Simulation summary

transition-state theory on optB88-vdW//r2SCAN+rVV10 run on bare TiN(100) surface, reaction [C4H7O]* + MoO2Cl2 → Cl* + [C4H7O]MoO2Cl* at a full inhibitor layer of butanal (bound by butanal → C4H7O* + ½ H2; 5.6 per nm²), cell footprint 1.78 nm², gas pressure set to 10 Pa (remark: not checked against measurements; from a constrained structure, not a true saddle; its electronic state is in doubt; the top may be a constrained point on the way into the layer; with estimated vibrations) finished: log10 of net reaction events per site per second at 250 °C, disregarding competing reactions = -6.4, log10 of net reaction events per site per second at 400 °C, disregarding competing reactions = -5.4
transition-state theory on ωB97M-V//r2SCAN+rVV10 run on OH-terminated monoclinic HfO₂(1̄11) (2.3 terminal and 2.3 bridging OH nm⁻²), reaction [C6H6N]* + HfCl4 → Cl* + [C6H6N]HfCl3 at a full inhibitor layer of aniline (bound by aniline + OH* → C6H6N* + H2O; 4.6 per nm²), cell footprint 1.31 nm², gas pressure set to 10 Pa (remark: not checked against measurements; with estimated vibrations) finished: log10 of the rate coefficient for desorption of the gaseous product in s⁻¹ at 250 °C = 12.6
optB88-vdW//r2SCAN+rVV10 run on bare Rh(111), reaction [C6H5N]H* + Ru(EtCp)2 → [C6H5N]Ru(EtCp)* + EtCpH (Ru(EtCp)2 = bis(ethylcyclopentadienyl)ruthenium) at a full inhibitor layer of aniline (bound by aniline → C6H6N* + ½ H2; 3.0 per nm²), less one molecule per cell,, 0.99 nm² cell (remark: not checked against measurements; its electronic state is in doubt; r2SCAN+rVV10's magnetism here may be an artefact) finished: reaction energy to the adsorbed products, relative to the separated reactants = 0.66 eV
transition-state theory on optB88-vdW//r2SCAN+rVV10 run on bare W(110), reaction Hf(NMe2)4 → C8H23HfN4* + H* (by C-H scission; Hf(NMe2)4 = tetrakis(dimethylamido)hafnium) at a full inhibitor layer of butanethiol (bound by BuSH → C4H9S* + ½ H2; 6.1 per nm²), less one molecule per cell,, 1.48 nm² cell, gas at 10 Pa (remark: not checked against measurements; a higher saddle may lie on the way; a product has no bond to the surface, and might desorb; an unconfirmed saddle; the reference layer relaxed to a lower form; with estimated vibrations) finished: log10 of net reaction events per site per second at 150 °C, disregarding competing reactions = -29.5, log10 of net reaction events per site per second at 250 °C, disregarding competing reactions = -25.2, log10 of net reaction events per site per second at 350 °C, disregarding competing reactions = -22.2
transition-state theory on HSE06-D3(BJ)//r2SCAN+rVV10 run on amorphous Al2O3 with 7.2 F per nm², reaction Hf(MeCp)2Me(OMe) → Hf(MeCp)2(OMe)* + Me* (Hf(MeCp)2Me(OMe) = methoxo(methyl)bis(methylcyclopentadienyl)hafnium), 2.22 nm² cell, gas at 10 Pa (remark: r2SCAN+rVV10 missed its lab check on sticking probabilities; a lower path may exist; a structure isn't fully relaxed; one patch of a glass that a learned potential made; the product can fall back, so it assumes a further step that takes 1 s; the slab has a lower form; with estimated vibrations) finished: log10 of net reaction events per site per second at 150 °C, disregarding competing reactions = -9.4, log10 of net reaction events per site per second at 250 °C, disregarding competing reactions = -7.6, log10 of net reaction events per site per second at 350 °C, disregarding competing reactions = -6.4, log10 of net reaction events per site per second at 450 °C, disregarding competing reactions = -6.9
transition-state theory on HSE06-D3(BJ)//r2SCAN+rVV10 run on amorphous SiO₂ surface with 4.1 OH per nm², after Ru(cymene)(chd) adsorption via H transfer from O-H* to chd, giving O-Ru(cymene)(chd·H)*, reaction Ru(cymene)(chd·H)* + H2 → RuH(cymene)(chd·H)* + H* (with that H on an atom that held the fragment), cell footprint 1.45 nm², gas pressure set to 10 Pa (remark: not checked against measurements; a lower path may exist; a product has no bond to the surface, and might desorb; one patch of a glass that a learned potential made; other bonds change too; the precursor's own reaction is doubtful; the slab has a lower form) finished: log k_b (base 10, backward reaction, s⁻¹) at 250 °C = -2.5
transition-state theory on rev-vdW-DF2//r2SCAN+rVV10 run on bare Cu(111), reaction Ru(EtCp)2 → Ru(EtCp)* + EtCp* (Ru(EtCp)2 = bis(ethylcyclopentadienyl)ruthenium) at a full inhibitor layer of 1,2-ethanedithiol (bound by ethanedithiol → C2H5S2* + ½ H2; 6.1 per nm²), 1.48 nm² cell, gas at 10 Pa (remark: not checked against measurements; a surface atom is drawn up, over an unknown barrier; from a constrained structure, not a true saddle; the final products' energy is unknown; with estimated vibrations) finished: log10 of net reaction events per site per second at 150 °C, disregarding competing reactions = -27.4, log10 of net reaction events per site per second at 250 °C, disregarding competing reactions = -22.2, log10 of net reaction events per site per second at 350 °C, disregarding competing reactions = -18.7
r2SCAN+rVV10 run on clean Mo(110) surface, reaction Mo(CO)6 → Mo(CO)5* + CO* at a full inhibitor layer of diethyl sulfide (bound by Et2S → C2H5S* + C2H5*; 2.6 per nm²), A = 1.54 nm² per cell (remark: not checked against measurements; other bonds change too; the inhibitors move aside, over an unknown barrier; the top may be a constrained point on the way into the layer) finished: E_TS − E(separated reactants) = 0.74 eV, increase in TS energy caused by the inhibitor, relative to the uninhibited surface, each at its best site = 6.05 eV
transition-state theory on optB88-vdW//r2SCAN+rVV10 run on clean Ru(0001) surface, bis(cyclopentadienyl)nickel adsorbed on a full inhibitor layer of (dimethylamino)trimethylsilane (bound by SiMe3(NMe2) → SiC5H14N* + ½ H2; 1.9 per nm²), less one molecule per cell,, A = 1.57 nm² per cell (remark: not checked against measurements; with estimated vibrations) finished: Arrhenius activation energy for molecular desorption (250 °C) = 3.44 eV, log10(k_des/s⁻¹) for molecular desorption at 150 °C = -21.4, log10(k_des/s⁻¹) for molecular desorption at 250 °C = -13.6, log10(k_des/s⁻¹) for molecular desorption at 350 °C = -8.3
transition-state theory on HSE06-D3(BJ)//r2SCAN+rVV10 run on non-crystalline Si₃N₄ with 4.3 surface NH₂ and 4.3 surface NH per square nanometer, reaction N-H* + Ru(tmm)(CO)3 → N-Ru(CO)3(tmm·H)* (Ru(tmm)(CO)3 = tricarbonyl(trimethylenemethane)ruthenium) at a full inhibitor layer of pinacolborane (bound by HBpin + H* → BC6H12O2* + H2; 1.7 per nm²), cell footprint 1.16 nm², gas pressure set to 10 Pa (remark: not checked against measurements; its edge-sharing tetrahedra may be unusually reactive; one patch of a glass that a learned potential made; the product can fall back, so it assumes a further step that takes 1 s; the slab has a lower form; with estimated vibrations) finished: log10 of net reaction events per site per second at 150 °C, disregarding competing reactions = -17.5, log10 of net reaction events per site per second at 250 °C, disregarding competing reactions = -16.8, log10 of net reaction events per site per second at 350 °C, disregarding competing reactions = -16.2
transition-state theory on r2SCAN+rVV10 run on silicon (100)-(2×1) surface in which every dimer carries one OH group and one hydrogen atom (OH always on the same side of the row), reaction Si-H* + Hf(NEtMe)4 → Si-Hf(NEtMe)3* + HNEtMe (Hf(NEtMe)4 = tetrakis(ethylmethylamido)hafnium), cell footprint 1.18 nm², gas pressure set to 10 Pa (remark: this method missed its lab check on sticking probabilities; crowded by its periodic images; with estimated vibrations) finished: log10(ν / s⁻¹) of the reaction out of the adsorbed state at 250 °C = 13.1, log10 of the forward rate constant from the adsorbed state (s⁻¹) at 250 °C = 3.4
transition-state theory on optB88-vdW//r2SCAN+rVV10 run on OH-terminated hexagonal La₂O₃(0001) at a coverage of 10.0 OH nm⁻², tetrakis(dimethylamido)hafnium adsorbed on a full inhibitor layer of butanethiol (bound by BuSH + OH* → C4H9S* + H2O; 5.8 per nm²), A = 1.20 nm² per cell (remark: not checked against measurements; the slab has a lower form; the surface has many forms, and lower ones may exist; with estimated vibrations) finished: log10(k_des/s⁻¹) for molecular desorption at 150 °C = 10.2, log10(k_des/s⁻¹) for molecular desorption at 250 °C = 11.9, log10(k_des/s⁻¹) for molecular desorption at 350 °C = 13.1
transition-state theory on rev-vdW-DF2//r2SCAN+rVV10 run on Ru(0001) surface covered by disordered RuO₂ with 3.8 OH/nm² (Ru native-oxide model), reaction O-[C3H9Si]* + Ru(EtCp)2 → O-Ru(EtCp)* + [C3H9Si]EtCp (Ru(EtCp)2 = bis(ethylcyclopentadienyl)ruthenium) at a full inhibitor layer of (dimethylamino)trimethylsilane (bound by SiMe3(NMe2) + H* → SiC3H9* + C2H7N; 2.5 per nm²), less one molecule per cell,, cell footprint 1.57 nm², gas pressure set to 10 Pa (remark: not checked against measurements; a structure isn't fully relaxed; from a constrained structure, not a true saddle; its electronic state is in doubt; one patch of a glass that a learned potential made; other bonds change too; the final products' energy is unknown; with estimated vibrations) finished: log10 of net reaction events per site per second at 150 °C, disregarding competing reactions = -35.4, log10 of net reaction events per site per second at 250 °C, disregarding competing reactions = -28.8, log10 of net reaction events per site per second at 350 °C, disregarding competing reactions = -24.3
transition-state theory on ωB97M-V//r2SCAN+rVV10 (no better than guessing on published processes) run on Si0.5Ge0.5(100)-(2×1), with one Cl on each dimer atom versus amorphous SiO2 with 4.1 OH per nm², initial uptake of SiH3Cl with no inhibitor, precursor at 10 Pa (remark: r2SCAN+rVV10 missed its lab check on sticking probabilities; first steps on ideal surfaces, not a film's selectivity; one patch of a glass that a learned potential made; the limits are for a further step that takes 1 s or no time; the slab has a lower form; this approach missed its lab check on selectivity; uptake on Cl-terminated SiGe may be too low) finished: lower bound on log10 of the ratio of the uptake rate on Cl-terminated SiGe to that on SiO₂ at 400 °C = -16.6, lower bound on log10 of the ratio of the uptake rate on Cl-terminated SiGe to that on SiO₂ at 500 °C = -16.2, lower bound on log10 of the ratio of the uptake rate on Cl-terminated SiGe to that on SiO₂ at 600 °C = -15.9, log10 uptake rate ratio (Cl-terminated SiGe over SiO₂, 400 °C, upper bound) = -6.2, log10 uptake rate ratio (Cl-terminated SiGe over SiO₂, 500 °C, upper bound) = -5.3, log10 uptake rate ratio (Cl-terminated SiGe over SiO₂, 600 °C, upper bound) = -4.7
HSE06-D3(BJ)//r2SCAN+rVV10 run on a-Si₂N₂O (NH₂: 1.7 nm⁻², OH: 3.4 nm⁻², NH: 3.4 nm⁻²), reaction N-H* + Mo(PhEt)2 → N-Mo(PhEt)(PhEt·H)* (Mo(PhEt)2 = bis(ethylbenzene)molybdenum), A = 1.18 nm² per cell (remark: r2SCAN+rVV10 missed its lab check on barriers; a lower path may exist; crowded by its periodic images; its edge-sharing tetrahedra may be unusually reactive; one patch of a glass that a learned potential made; the slab has a lower form) finished: E_TS − E_IS, with the adsorbed state as initial state (IS) = 2.57 eV, E_TS − E(separated reactants) = 1.48 eV
transition-state theory on rev-vdW-DF2//r2SCAN+rVV10 run on hydrogen-passivated Si₀.₅Ge₀.₅(100)-(2×1) surface with a single H on every dimer atom, reaction Ge-H* + GeCl4 → Ge-Cl* + GeHCl3, cell footprint 1.22 nm², gas pressure set to 10 Pa (remark: this method missed its lab check on sticking probabilities; a lower path may exist; one random arrangement of the alloy) finished: log10 of net reaction events per site per second at 150 °C, disregarding competing reactions = -8.0, log10 of net reaction events per site per second at 250 °C, disregarding competing reactions = -6.4, log10 of net reaction events per site per second at 350 °C, disregarding competing reactions = -5.2, log10 of net reaction events per site per second at 450 °C, disregarding competing reactions = -4.4